Compound; Space group; Case; Functional; Remark; Result
Zr5Mo2; I4/mmm; -; HSE03; -; density of states within about 0.2 eV of the Fermi level 0.998 states/eV per atom
W2Ru5; R-3m; +2.4% isotropic strain within the (0001) plane; r2SCAN+SOC; -; density of states within about 0.2 eV of the Fermi level 1.091 states/eV per atom
BaAu2P2; I4/mmm; -; SOGGA; -; density of states within about 0.2 eV of the Fermi level 0.236 states/eV per atom
Cu2Ge; Fm-3m; -; HSE06; -; "density of states within about 0.2 eV of the Fermi level 0.303 states/eV per atom; mean Fermi velocity 12.96 10⁵ m/s"
UPt2Sn; P63/mmc; +1.6% isotropic strain within the (0001) plane; LDA; -; "density of states within about 0.2 eV of the Fermi level 1.552 states/eV per atom; spin polarisation near the Fermi level 35.41 %; largest spin moment on one atom 0.899 μB; energy relative to the unstrained cell 4.847 meV/atom; mean in-plane stress, positive in tension 2.398 GPa"
Pt2Ni3In4; P3m1; -; HSE06; -; density of states within about 0.2 eV of the Fermi level 0.366 states/eV per atom
MnIrCoAl; P4/nmm; ε_[001] = +0.8%, uniaxial; rVV10; -; "density of states within about 0.2 eV of the Fermi level 0.686 states/eV per atom; spin polarisation near the Fermi level 83.05 %; largest spin moment on one atom 3.042 μB; magnetocrystalline anisotropy (positive for an easy axis) 0.221 meV/atom; magnetocrystalline anisotropy per volume (positive for an easy axis) 2.690 MJ/m³; orbital moment of the most magnetic element 0.063 μB"
Co4PdFe; Pmm2; -; HSE06; -; "density of states within about 0.2 eV of the Fermi level 0.358 states/eV per atom; spin polarisation near the Fermi level -46.10 %; largest spin moment on one atom 3.321 μB"
Hf2CoAl4; Cm; -; r2SCAN; -; density of states within about 0.2 eV of the Fermi level 0.590 states/eV per atom
MgPd5Al2; I4/mmm; -; PBEsol; doubtful: the average over energy may be far from the value at the Fermi level itself, and can even change the other way; density of states within about 0.2 eV of the Fermi level 0.343 states/eV per atom
Ti5Ga2N3; R-3m; at 6 gigapascals; mBEEF; -; density of states within about 0.2 eV of the Fermi level 0.485 states/eV per atom
Ge2S3Te; -; sheet; r2SCAN; -; density of states within about 0.2 eV of the Fermi level 0.209 states/eV per atom
HfRu3C; Pm-3m; +0.8% isotropic strain within the (110) plane; OFR2; -; "density of states within about 0.2 eV of the Fermi level 0.292 states/eV per atom; energy relative to the unstrained cell 2.798 meV/atom; mean in-plane stress, positive in tension 4.365 GPa"
SrHgSn2; Cmcm; -; LDA; -; density of states within about 0.2 eV of the Fermi level 0.345 states/eV per atom
Nb3ZnIn2; P4/mmm; same cell size and shape as Zr3ZnIn2; SG4; doubtful; density of states within about 0.2 eV of the Fermi level 0.485 states/eV per atom
TiCuB; R3m; -; AM05; -; density of states within about 0.2 eV of the Fermi level 0.552 states/eV per atom
Hf3SnC4; Pm; same cell size and shape as Ge3SnC4; r2SCAN; -; density of states within about 0.2 eV of the Fermi level 0.479 states/eV per atom
TaMoRuCo4Rh; Amm2; ε_[100] = -3%, uniaxial; PBEsol; -; "density of states within about 0.2 eV of the Fermi level 0.824 states/eV per atom; energy relative to the unstrained cell 17.09 meV/atom; uniaxial stress, positive in tension -14.60 GPa"
Co2Sn; P63/mmc; -; PBEsol; -; "density of states within about 0.2 eV of the Fermi level 1.606 states/eV per atom; spin polarisation near the Fermi level -57.53 %; largest spin moment on one atom 0.886 μB"
SrCaPd2Al4Si2; C2; -; HSE06; -; density of states within about 0.2 eV of the Fermi level 0.223 states/eV per atom
HfNb4; C2/m; same cell size and shape as TiNb4; LDA; -; density of states within about 0.2 eV of the Fermi level 1.373 states/eV per atom
Hf3ScSb2; P-4m2; -; GAM; -; density of states within about 0.2 eV of the Fermi level 0.712 states/eV per atom
YAgCuSn; F-43m; same cell size and shape as YAgCuPb; optPBE-vdW; -; density of states within about 0.2 eV of the Fermi level 0.367 states/eV per atom
NdCu2GeP; I4mm; -; MS-B86bl; -; "density of states within about 0.2 eV of the Fermi level 0.738 states/eV per atom; spin polarisation near the Fermi level 73.71 %; largest spin moment on one atom 2.915 μB"
CaPt2AlSn; P4/nmm; ε_[110] = +2%, uniaxial; rSCAN; -; density of states within about 0.2 eV of the Fermi level 0.514 states/eV per atom
C54 TiGe2; Fddd; uniaxial strain ∥ [100]: +3%, transverse dimensions constant; r2SCAN+rVV10; -; "density of states within about 0.2 eV of the Fermi level 0.335 states/eV per atom; energy relative to the unstrained cell 10.02 meV/atom; uniaxial stress, positive in tension 6.642 GPa"
hexagonal WC; P-6m2; -; LDA; -; density of states within about 0.2 eV of the Fermi level 0.149 states/eV per atom
FeCo2PtN; P4/mmm; ε_biax = +2% in the (001) plane, all other strains zero; TPSS; -; "density of states within about 0.2 eV of the Fermi level 0.669 states/eV per atom; spin polarisation near the Fermi level -68.87 %; largest spin moment on one atom 2.599 μB"
Ta4ZnGaC2; P-6m2; -; PBEsol; -; density of states within about 0.2 eV of the Fermi level 0.342 states/eV per atom
Co4Pt5Cd; P4/mmm; -; r2SCAN; -; "density of states within about 0.2 eV of the Fermi level 0.721 states/eV per atom; spin polarisation near the Fermi level -60.70 %; largest spin moment on one atom 2.210 μB; orbital moment of the most magnetic element 0.109 μB"
Sr2Pd3CuBi4; P-4m2; ε_[100] = -1.6%, uniaxial; HSE06; -; "density of states within about 0.2 eV of the Fermi level 0.393 states/eV per atom; uniaxial stress, positive in tension -0.444 GPa"
Y3ScAl4; Im-3m; -; TPSS; -; density of states within about 0.2 eV of the Fermi level 0.389 states/eV per atom